Simulation summary

At the r2SCAN on r2SCAN+rVV10 geometries level, the reaction Si-Si + H2 → Si-H + H-Si of one molecule with one Si-Si bond in a-Si:H supercell of composition H$_{12}$Si$_{108}$ (hydrogen atomic fraction 10%) (at one 2.36 Å bond picked as typical, with the attacked Si bonded to 4 Si, and the leaving Si to 4 Si at angles of 88°, 102° and 111° to the bond) (remark: not checked against measurements; a learned potential made the glass; some cells of the glass have a lower form) shows a pre-reactive complex energy relative to the separated reactants (free molecule and empty glass) of 0.55 eV.